Simulation summary

- BaCdF₂Cl₂ [No. 166]: PBEsol calculated E_gap 3.18 eV